Simulation summary

rev-vdW-DF2 predicts that N2O on clean Co(0001) (adsorbed without dissociation, 1.19/nm²) (remark: at best metastable, as a reacted form is lower in r2SCAN+rVV10) has a shortest N-Co bond length between adsorbate and surface of 1.86 Å.

rev-vdW-DF2 gives tmeda adsorbed on Co/Si-terminated CoSi(100) (tmeda: tetramethylethylenediamine) a minimum adsorbate–surface N–Co distance of 2.14 Å, a longest carbon-nitrogen bond length in the adsorbate of 1.51 Å and a C–C bond length in the adsorbate of 1.53 Å.